Calculated properties

zinc-blende GaAs in F-43m, Cu on Ga's site, in its lowest form at each charge
functional: HSE06
relaxation volume ΔV_rel of the 0 charge state: -4.5 Å^3
formation energy sensitivity to equibiaxial tensile strain in the (001) plane for the defect with charge 0, ∂E_form/∂ε: 23 meV/%
minimum ∂E_form/∂ε over orientations, uniaxial tension along [110] with lateral relaxation, charge state 0: -11 meV/%
strain sensitivity of the defect formation energy under [110] uniaxial tensile stress, signed maximum over orientations (q = 0): 34 meV/%

HCOOH adsorbed on hydroxylated monoclinic HfO2(-111) with 2.3 × 10¹⁴ terminal and 2.3 × 10¹⁴ bridging OH per cm², intact molecule, surface coverage 0.76 nm^-2
functional: r2SCAN+rVV10
remark: at best metastable, as a reacted form is lower in r2SCAN+rVV10
min. d(O–Hf), adsorbate O to surface Hf: 2.24 angstrom
d_min(H···O) of O-H···O hydrogen bonds, adsorbate H to acceptor: 1.61 angstrom
largest change in carbon-oxygen bond length on adsorption: -0.051 angstrom
largest change in oxygen-hydrogen bond length on adsorption: 0.048 angstrom
largest change in carbon-hydrogen bond length on adsorption: -0.005 angstrom

a free-standing (-111) film of 6 cation layers cut from monoclinic (P21/c) Hf0.5Zr0.5O2, Hf and Zr in alternate planes, bare, doped with 1 Ti for Hf per 44 Å² cell, dopants in the second cation layer
functional: r2SCAN+rVV10
remark: not checked against measurements
E_sol vs. TiO2 (rutile, consumed) and HfO2 (monoclinic, released): 0.363 eV per Ti
ΔE_vac(doped) − ΔE_vac(undoped) with ΔE_vac taken as dopant-side face minus far face: 0.06 eV

amorphous In-Ga-Zn-O (In:Ga:Zn = 3:1:2), O atom (bonded to 2 In, 1 Ga and 1 Zn; 3.36 Å from the defect) at interstitial H (charge +1; as a hydroxyl; nearest metals Zn at 2.3 Å, Zn at 2.3 Å, Zn at 2.5 Å, In at 2.6 Å and In at 2.7 Å)
functional: HSE06 on r2SCAN geometries
remark: such values missed their lab check; a learned potential made the glass
¹⁷O NMR quadrupolar coupling parameter C_Q: -1.89 MHz

Si-doped 180° (100) domain wall (Si on the Hf site) in the polar orthorhombic Pca2_1 phase of Hf0.5Zr0.5O2, same tetragonal pattern in both domains, no polar-layer offset, cation species alternating by plane along [001], defect charge 0, site (0, 0, 0) of the nonpolar parent cell, wall area per defect 51 Å², wall moving by the shift-inside path (O stays within its cation tetrahedron)
functional: HSE06 on r2SCAN+rVV10 geometries
remark: not checked against measurements; depends on the cell's width
pristine-wall migration barrier for the same area of wall: 0.297 eV

wurtzite-type CoO(0001) surface with a bridging OH coverage of 5.7 nm⁻² (model of the native oxide of Co), reaction [C4H9S]* + Hf(NMe2)4 → NMe2* + [C4H9S]Hf(NMe2)3 (Hf(NMe2)4 = tetrakis(dimethylamido)hafnium) at a full inhibitor layer of butanethiol (bound by BuSH + OH* → C4H9S* + H2O; 5.7 per nm²), cell footprint 1.40 nm²
functional: HSE06-D3(BJ)//r2SCAN+rVV10
remark: not checked against measurements; from a constrained structure, not a true saddle
ETS relative to the separated reactants: 7.28 eV
activation energy from the adsorbed state: 7.81 eV

amorphous indium zinc oxide with an atomic In:Zn ratio of 5:1, O atom (neighbours In at 2.14 Å (which has 6 O), In at 2.20 Å (5 O), In at 2.21 Å (6 O), In at 2.23 Å (6 O); 3.87 Å from the defect) at interstitial H (charge -1; as H on metal; nearest metals In at 1.9 Å, In at 2.0 Å, In at 2.7 Å, In at 2.9 Å and In at 3.4 Å)
functional: LAK ΔSCF on r2SCAN geometries
remark: not checked against measurements; a learned potential made the glass; usually not the lowest form at this charge; includes a lasting rearrangement of the glass; without the cell's charged background, about 0.2 eV higher per unit of positive charge
O 1s core-level shift (CLS) from the mean O binding energy in the pristine film: -0.06 eV

dissociative electron capture by H3PO3 in the gas phase giving HOPHO + OH⁻, parent molecule: phosphonic acid
functional: B2GP-PLYP-D3(BJ)//ωB97X-D3(BJ)
remark: not checked against measurements
thermochemical threshold at 0 K: 3.26 eV

ethylenediamine-mediated hydrolysis of the Si–Ge linkage in the SiGe model compound SiH2(GeH3)-GeH3 under aqueous conditions, explicit solvation by 3 further H2O, 1 mol dm⁻³ etchant, by an associative mechanism
functional: PBE0-D3(BJ)/SMD//B3LYP-D4
remark: this method missed its lab check; no saddle was found, so a constrained structure stands in for it
relative free energy of TS2 at 25 °C (Si-Ge cleavage, separated reactants taken as zero): 64.8 kJ/mol

aqueous cleavage of the Si-O bond of SiH-O at a corner of the cage Si4O6, whose other corners bear H (a cluster model of hydrogen silsesquioxane) by OH⁻, explicit solvation by 3 further H2O, 1 mol dm⁻³ etchant, by an associative mechanism
functional: PBE0-D3(BJ)/SMD//B3LYP-D4
remark: this method missed its lab check; rough, as its top isn't a saddle
Gibbs free energy barrier at 25 °C (largest rise from the reactants or any preceding minimum): 44.9 kJ/mol
per-bond log10 TST rate (rate in s⁻¹) for 1 M etchant at T = 25 °C: 4.9

amorphous SiO2 (low density), one CH4 molecule, at the saddle point of the hop through one cell's limiting aperture, a ring window of 9 Si and 9 O atoms, centered 2.6 Å from the closest atom of the undeformed glass, nearest contact H–O 2.38 Å
functional: r2SCAN+rVV10
remark: the glass is a bond-switching model
ω_harm of the guest (7th highest mode, fixed host): 1340 cm^-1
ω_harm of the guest (8th highest mode, fixed host): 1310 cm^-1
ω_harm of the guest (9th highest mode, fixed host): 1310 cm^-1
ω_harm of the guest (10th highest mode, fixed host): 310 cm^-1
ω_harm of the guest (11th highest mode, fixed host): 280 cm^-1
ω_harm of the guest (12th highest mode, fixed host): 230 cm^-1

B1 P1 in F-43m, No. 216, 90° Shockley partial, Burgers vector 1/6⟨112⟩, line along ⟨110⟩, glide plane (111), core structure: glide set, with the double-period reconstruction, dipole array with cores 16 Å apart
functional: r2SCAN
remark: not checked against measurements
θ_min at the B core: 92 °
max. bond angle, B dislocation core: 135 °
minimum relative change in atomic Voronoi volume at the B core, relative to bulk: -7.7 %
maximum Voronoi volumetric strain of an atom at the B core, relative to bulk: 8.8 %

amorphous In-Ga-Zn-O (In:Ga:Zn = 1:3:2), O atom (bonded to 2 Ga and 1 Zn; 2.50 Å from the defect) at an O vacancy holding two H (charge 0; as two H on metals; the missing O was bonded to 2 Ga and 1 Zn; nearest metals Ga at 1.9 Å, Ga at 2.0 Å, Zn at 2.2 Å, Ga at 3.1 Å and Ga at 3.2 Å)
functional: r2SCAN
remark: such values missed their lab check; a learned potential made the glass
¹⁷O NMR quadrupolar coupling parameter C_Q: -3.37 MHz
asymmetry parameter η of the electric field gradient tensor: 0.81

dissociation step *AlH(CH3)2Cl → *AlH(CH3)Cl + *CH3 on the Al-terminated (001) facet of theta-phase CuAl2
functional: harmonic transition-state theory on rev-vdW-DF2
remark: this method missed its lab check on barriers; an adsorbate has partly split
log10 of the forward rate constant in s⁻¹ at 200 °C: 7.1
log10 of the forward rate constant in s⁻¹ at 300 °C: 7.9
log10 of the forward rate constant in s⁻¹ at 400 °C: 8.4

P6₃mc phase of ZnO with 1.39% of its zinc atoms replaced by hafnium (5.9×10²⁰ cm⁻³), neutral dopants in a periodic supercell, undoped r2SCAN lattice parameters, without SOC
functional: TASK on r2SCAN geometries
remark: the same calculation in HSE06 missed its lab check
computed bandgap shift upon doping, measured between the host-like band edges: -0.070 eV

ZnTe in F-43m, interstitial Co
functional: r2SCAN+rVV10 with HSE06 band edges
remark: a lower state may be missing; spin-orbit coupling matters here, and is left out; less sure for a partly filled d or f shell; a charge may not be stable
ε(-/0) − Ev: 2.17 eV
Ec − ε(-/0): 0.15 eV
ε(2-/-) − Ev: 2.24 eV
Ec − ε(2-/-): 0.09 eV

bare tungsten(110), reaction Ti(NMe2)4 → C8H23N4Ti* + H* (by C-H scission; Ti(NMe2)4 = tetrakis(dimethylamido)titanium), 1.13 nm² surface unit cell, gas-phase pressure of 10 Pa
functional: transition-state theory on optB88-vdW//r2SCAN+rVV10
remark: r2SCAN+rVV10 missed its lab check on sticking probabilities
log10 of the site-normalised net rate (s⁻¹) at 150 °C, parallel reactions not considered: 4.2
log10 of the site-normalised net rate (s⁻¹) at 250 °C, parallel reactions not considered: 4.2
log10 of the site-normalised net rate (s⁻¹) at 350 °C, parallel reactions not considered: 4.1
log10 of the site-normalised net rate (s⁻¹) at 450 °C, parallel reactions not considered: 4.1

an extra Ir atom in amorphous WSi2, relaxed from the largest voids, mean over sites
functional: r2SCAN
remark: this method missed its lab check; a learned potential made the glass; other atoms move most in some hops; some hops don't start from their lowest state; single hops understate the barrier to diffusion
lowest barrier for a single hop: 1.47 eV
solution energy at the saddle point of the lowest-barrier hop, relative to bulk Ir: -0.13 eV

clean silicon (001) surface with a 2×1 reconstruction, reaction BH3(g) → BH2* + H* (dissociative adsorption; BH2 goes to the Si atom and H to the P atom) at the two atoms of one dimer (bare Si and bare P), cell cross-section 2.36 nm² parallel to the surface
functional: transition-state theory on HSE06-D3(BJ)//r2SCAN+rVV10
remark: r2SCAN+rVV10 missed its lab check on barriers; a lower path may exist; its electronic state is in doubt
log10[k(400 °C)/s⁻¹], starting from the adsorbed state: 6.0
log10[k(600 °C)/s⁻¹], starting from the adsorbed state: 7.8
log10[k(800 °C)/s⁻¹], starting from the adsorbed state: 9.0
log10[k(1000 °C)/s⁻¹], starting from the adsorbed state: 9.8

[Pb(C6H5O7)(H2O)2]⁻(aq), roughly square pyramidal, singlet, ligand bound by 1 alcohol OH and 2 carboxyl O, protonated at coordinated alcohol O; ligand, in any protonation state: citrate
functional: ωB97M-V/SMD//B3LYP-D4 with 12 explicit outer waters
total IAO charge of the explicit outer hydration shell: -0.32 e

corundum (Al2O3), Mn on the Al site (Mn_{Al}), minimum-energy configuration at every charge state
functional: DD-r2SCAN
remark: not checked against measurements
defect relaxation volume in charge state -1 at EF = E_VBM: 8.2 Å^3
Ω_rel for q = -1 with EF at the conduction-band minimum: 0.2 Å^3

gaseous VO(OH)2, name: dihydroxooxovanadium
functional: ωB97X-D3(BJ)
shortest central atom–ligand distance d(V–O): 1.565 angstrom
largest V–O separation between centre and ligand: 1.785 angstrom
narrowest O–V–O angle: 119 °
∠(O–V–O)_max: 121 °

[As(HPO4)(OH)2]⁻(aq), trigonal pyramidal, singlet, ligand bound by 1 phosphoryl O, protonated at phosphoryl O; ligand, in any protonation state: phosphate
functional: B3LYP-D4/C-PCM with no outer waters
oxygen–hydrogen bond length for the most positive hydrogen: 0.973 angstrom
zero-point energy: 145.2 kJ/mol
coordination number of the As center: 3

4H-SiC, Au on the Si site (Au_{Si}), Si(h) site, total magnetization 2 μ_B (q = -1) and 1 μ_B (q = -2)
functional: r2SCAN
remark: such values missed their lab check
energy released on relaxing charge state -1 from the equilibrium geometry of charge state -2 to its own: 0.25 eV
Huang–Rhys factor on the q = -1 potential energy surface, starting from the q = -2 structure: 5.4
effective phonon energy ħΩ in charge state -1, along the -1/-2 configuration coordinate: 34 meV
energy released on relaxing charge state -2 from the equilibrium geometry of charge state -1 to its own: 0.25 eV
Huang–Rhys factor on the q = -2 potential energy surface, starting from the q = -1 structure: 5.3
effective phonon energy ħΩ in charge state -2, along the -1/-2 configuration coordinate: 34 meV

cubic BAs in F-43m, interstitial Cu, charge +1, no free-carrier scattering, 1e20 defects/cm³
functional: HSE06 (partly with r2SCAN force constants) + T-matrix and Boltzmann transport
remark: the same calculation in r2SCAN missed its lab check on dopants that give free carriers
mean inverse phonon lifetime at 1.5 THz from defect-induced force-constant changes alone: 0.087 ns⁻¹
mean inverse phonon lifetime at 2 THz from defect-induced force-constant changes alone: 0.30 ns⁻¹
mean inverse phonon lifetime at 3 THz from defect-induced force-constant changes alone: 2.1 ns⁻¹
mean inverse phonon lifetime at 4 THz from defect-induced force-constant changes alone: 13 ns⁻¹
mean inverse phonon lifetime at 6 THz from defect-induced force-constant changes alone: 45 ns⁻¹
mean inverse phonon lifetime at 8 THz from defect-induced force-constant changes alone: 67 ns⁻¹

the gas-phase oxidative addition NiCl2 + Si2H6 → Ni(SiH3)2Cl2
functional: transition-state theory with Eckart tunneling on ωB97M-V//ωB97X-D3(BJ)
remark: this method missed its lab check on rates; spin-contaminated; part of the path wasn't followed, so the barrier may be higher; needs a change of spin, so may be far slower; may be far slower at low pressure; a path in another spin may be far faster
log10 of the high-pressure-limit rate constant (cm³ molecule⁻¹ s⁻¹) for the singlet pathway at 100 °C: -17.7
log10 of the high-pressure-limit rate constant (cm³ molecule⁻¹ s⁻¹) for the singlet pathway at 200 °C: -16.9
log10 of the high-pressure-limit rate constant (cm³ molecule⁻¹ s⁻¹) for the singlet pathway at 300 °C: -16.4
log10 of the high-pressure-limit rate constant (cm³ molecule⁻¹ s⁻¹) for the singlet pathway at 400 °C: -16.0

amorphous In-Ga-Zn oxide (In:Ga:Zn = 2:3:1), In atom (with a share of the trapped electrons; neighbours O at 2.13, 2.20, 2.21 and 2.32 Å; nearest metal Ga at 2.70 Å; 2.87 Å from the defect) at interstitial H (charge -1; as a hydroxyl; nearest metals Zn at 2.5 Å, Ga at 2.6 Å, In at 2.8 Å, In at 2.9 Å and In at 3.0 Å)
functional: LAK on r2SCAN geometries
remark: such values missed their lab check, which had only other elements; a learned potential made the glass; metals trap two of the electrons, and in HSE06 such forms are almost never as stable as charge +1; includes a lasting rearrangement of the glass
¹¹⁵In quadrupolar coupling constant C_Q: -235 MHz
asymmetry parameter η of the electric field gradient tensor: 0.05

gaseous Si(OMe)2(OEt), name: ethoxodimethoxosilicon
functional: r2SCAN-D4//ωB97X-D3(BJ)
remark: not checked against measurements
vertical ionisation energy (VIE): 7.52 eV
adiabatic ionization energy: 6.11 eV
EA_v: 0.37 eV
adiabatic EA: 1.24 eV
VDE (anion): 2.09 eV

amorphous In-Ga-Zn oxide (In:Ga:Zn = 2:1:1), Zn atom (neighbours O at 1.87, 1.95, 1.97 and 2.12 Å; nearest metal Zn at 2.87 Å; 4.55 Å from the defect) at interstitial H (charge 0; as H on metal; nearest metals In at 1.9 Å, Ga at 2.5 Å, In at 3.0 Å, Zn at 3.2 Å and In at 3.3 Å)
functional: HSE06 on r2SCAN geometries
remark: a learned potential made the glass; the structure isn't a minimum in HSE06; this form is never the stable one in HSE06
s-projected atomic spin population (PAW sphere): -0.001 electrons
atomic p spin population (PAW sphere): 0.001 electrons
spin-up minus spin-down d occupation in the atom's PAW sphere: 0.005 electrons

splitting of BHN(CH3)2* into co-products N(CH3)2* and BH* on the (321) face of molybdenum
functional: harmonic transition-state theory on RPBE//rev-vdW-DF2
log10 of the forward rate constant in s⁻¹ at 200 °C: 6.3
log10 of the forward rate constant in s⁻¹ at 300 °C: 7.6
log10 of the forward rate constant in s⁻¹ at 400 °C: 8.5
log10 of the backward rate constant in site⁻¹ s⁻¹ at 300 °C and unit coverages: 2.9

amorphous InGaZnO4 of low density (4.75 g/cm³), O atom (bonded to 1 In, 1 Ga and 1 Zn; 3.65 Å from the defect) at interstitial H (charge -1; as a hydroxyl; nearest metals Zn at 2.5 Å, Zn at 2.5 Å, Zn at 3.2 Å, Ga at 3.6 Å and In at 3.6 Å)
functional: LAK on r2SCAN geometries
remark: such values missed their lab check; a learned potential made the glass; metals trap two of the electrons, and in HSE06 such forms are almost never as stable as charge +1
¹⁷O NMR quadrupolar coupling parameter C_Q: 3.80 MHz

Ti(NH)Br4(ads) on TiN(100) with N/Ti termination
functional: rev-vdW-DF2
minimum bond length from adsorbed-species titanium to surface nitrogen: 2.24 angstrom
shortest bond from adsorbate Ti to surface Ti: 2.96 angstrom
minimum bond length from adsorbed-species bromine to surface titanium: 2.59 angstrom
minimum bond length from adsorbed-species nitrogen to surface titanium: 1.96 angstrom
largest Ti-Br bond length inside the adsorbate: 2.79 angstrom
Ti-N bond length of the adsorbed species: 1.85 angstrom